Calculated properties

[DFT (r2SCAN)] tetragonal RhGa5 (space group I4/mcm, tetragonal): ΔEf = -0.3 eV per atom
[DFT (r2SCAN)] orthorhombic perovskite calcium titanium oxide: ΔEf = -3.5 eV per atom; vs experiment: formation enthalpy -1658.5 kJ/mol (perovskite, 298 K)
[r2SCAN+rVV10] orthorhombic ZnBeO2 (space group Pna2_1, orthorhombic): ΔEf = -2.3 eV per atom
[DFT (r2SCAN)] tetragonal NaIrP (space group P4/nmm, tetragonal): ΔEf = -0.6 eV per atom
[DFT (r2SCAN)] perovskite MnVO3: ΔEf = -2.4 eV per atom
[HSE06+D3] α-hydrogen iodate: ΔEf = -0.4 eV per atom; vs experiment: formation enthalpy -238.6 kJ/mol (298.15 K)
[DFT (r2SCAN)] trigonal platinum(IV) selenide (space group P-3m1, trigonal): ΔEf = -0.5 eV per atom
[DFT (r2SCAN)] monoclinic V5C2 (space group C2/c, monoclinic): ΔEf = -0.4 eV per atom
[DFT (r2SCAN)] rhombohedral LiAg6F12 (space group R-3, rhombohedral): ΔEf = -1.5 eV per atom
[hybrid DFT (HSE06)] MgCdO2 (space group R-3m): ΔEf = -1.9 eV per atom
[DFT (r2SCAN)] hexagonal Ti2CSb (space group P6_3/mmc, hexagonal): ΔEf = -0.8 eV per atom
[DFT (r2SCAN)] monoclinic Ca2GdRuO6 (space group P2_1/c, monoclinic): ΔEf = -2.7 eV per atom
[DFT (r2SCAN)] Ba2(O2)F2 (space group C2/m): ΔEf = -3.1 eV per atom
[DFT (r2SCAN)] La16Ni8O33 (space group I-4): ΔEf = -2.9 eV per atom
[r2SCANh] cubic Sc3Ga5O12 (space group Ia-3d, cubic): ΔEf = -2.7 eV per atom
[DFT (r2SCAN)] Sr2YAg5S6 (space group C2/m): ΔEf = -1.2 eV per atom
[hybrid DFT (HSE06)] Ca3BiI3 (space group Pm-3m): ΔEf = -1.5 eV per atom
[DFT (r2SCAN)] double perovskite Ba2MgWO6 (space group Fm-3m): ΔEf = -3.0 eV per atom
[hybrid DFT (HSE06)] Cu3In2GaSe6 (space group C2): ΔEf = -0.6 eV per atom
[rev-vdW-DF2] rhombohedral Sc2N (space group R-3m, rhombohedral): ΔEf = -1.4 eV per atom
[r2SCAN+rVV10] cubic Ca6InO8 (space group Fm-3m, cubic): ΔEf = -2.9 eV per atom
[DFT (r2SCAN)] rhombohedral silver bismuth ditelluride (space group R-3m, rhombohedral): ΔEf = -0.2 eV per atom
[DFT (r2SCAN)] orthorhombic HgPd4Te3 (space group Imm2, orthorhombic): ΔEf = -0.3 eV per atom
[DFT (r2SCAN)] Sc2MnH6 (space group Fm-3m): ΔEf = -0.5 eV per atom
[DFT (r2SCAN)] V-phase Nb4Ni4Si7: ΔEf = -0.7 eV per atom
[DFT (r2SCAN)] Ca6TiO8 (space group Fm-3m): ΔEf = -3.3 eV per atom
[DFT (r2SCAN)] hexagonal Er5Si3 (space group P6_3/mcm, hexagonal): ΔEf = -0.8 eV per atom
[DFT (r2SCAN)] monoclinic Sr2Ru3O10 (space group C2, monoclinic): ΔEf = -1.7 eV per atom
[DFT (r2SCAN)] hexagonal Na8SnO6 (space group P6_3cm, hexagonal): ΔEf = -1.6 eV per atom
[DFT (r2SCAN)] monoclinic Y3RuI3 (space group P2_1/m, monoclinic): ΔEf = -1.1 eV per atom
[HSE06+D3] tetragonal Ga2SiTe (space group I-42d, tetragonal): ΔEf = -0.2 eV per atom
[DFT (r2SCAN)] rhombohedral Sr3Os2O9 (space group R-3m, rhombohedral): ΔEf = -2.1 eV per atom